First-principles data

r2SCAN+rVV10 predicts that polar orthorhombic HfO2 (space group 29) with cation-site Mn at 6.25% and compensating O vacancies on 3.12% of the O sublattice (stress-free, one quasi-random Hf30Mn2O62 cell, uniform polarization reversal with the polar and spacer layers swapping roles) has a mean travel of the anions relative to the cations of 0.536 Å and an effective charge of an anion over its travel of -1.95 e.
LAK on r2SCAN geometries predicts that an O atom (bonded to 1 In and 3 Zn at 1.91 to 2.25 Å) in amorphous ternary oxide containing indium and zinc in a mole ratio of 1 to 5 (defect-free, quenched sample 1) (remark: such values missed their lab check; a learned potential made the glass) has a quadrupole coupling C_Q of ¹⁷O of 2.43 MHz.
rev-vdW-DF2 gives the reaction AlH(Cp)* → AlH* + (Cp)* on Al-terminated γ-TiAl(110) (remark: this method missed its lab check) an activation barrier from the adsorbed reactant of 0.49 eV.
HISS gives oxygen vacancy in amorphous indium–gallium oxide (In:Ga atomic ratio 1:1) (mean over samples, Fermi level at the conduction band minimum, against ½O2) (remark: a learned potential made the glass; not checked against measurements) a formation energy at the most stable site (charge +2) of 2.82 eV and a formation energy at the most stable site (charge 0) of 2.75 eV.
transition-state theory on r2SCAN+rVV10 gives the reaction [C5H7O2]* + MoO2Cl2 → Cl* + [C5H7O2]MoO2Cl* at a full inhibitor layer of acetylacetone (enol) (bound by Hacac → C5H7O2* + ½ H2; 2.7 per nm²) on clean cobalt (0001) surface (1.47 nm² cell, gas at 10 Pa) (remark: not checked against measurements; a structure isn't fully relaxed; from a constrained structure, not a true saddle; the adsorbed precursor is ionized, so this holds only at about one per cell; with estimated vibrations) a log10 of the prefactor of the reaction from the adsorbed state in s⁻¹ (400 °C) of 12.4 and a log10 of the rate constant of the reaction from the adsorbed state in s⁻¹ (400 °C) of 6.8.
r²SCAN predicts that an O atom (bonded to 1 In and 2 Ga; 2.84 Å from the defect) at an O vacancy holding one H (charge +1; as H on metal; the missing O was bonded to 4 Ga; nearest metals Ga at 1.8 Å, Ga at 2.0 Å, Ga at 2.2 Å, Ga at 2.2 Å and Ga at 3.3 Å) in amorphous In-Ga oxide (In:Ga = 1:2) (remark: not checked against measurements; a learned potential made the glass; without the cell's charged background, about 0.2 eV higher per unit of positive charge; with the core hole its sign may differ) has an initial-state O 1s binding-energy shift (relative to its element's mean in the defect-free film) of 0.83 eV and an initial-state O 1s binding-energy shift (relative to the same atom without the defect) of 0.22 eV.
HISS + one-dimensional multiphonon theory with HSE06 coupling predicts that Co_i in monoclinic HfO2 (P21/c) (net spin 1 μB at charge +2 and 2 μB at charge +1) (remark: a lower electronic state was found; other routes probably dominate; such values missed their lab check badly, and real capture can be far faster) has a direct multiphonon capture cross-section at 300 K (electron capture at charge +2) of 3.2e-22 cm².
harmonic transition-state theory on rev-vdW-DF2 predicts that the adsorbate reaction SiCl* + H* ⟶ HCl* + Si* on the (0001) surface of ruthenium (remark: this method missed its lab check on barriers; probably too high; only an estimate, as no saddle converged) has a log10 of the forward rate constant in s⁻¹ (200 °C, per site at unit coverages) of -6.6, a log10 of the forward rate constant in s⁻¹ (300 °C, per site at unit coverages) of -2.8, a log10 of the forward rate constant in s⁻¹ (400 °C, per site at unit coverages) of -0.1 and a log10 of the backward rate constant in s⁻¹ (300 °C, per site at unit coverages) of 10.6.